Formula	Space group	Functional	Formation enthalpy [eV per atom]
HfIr2Si2	I4/mmm	TM	-0.9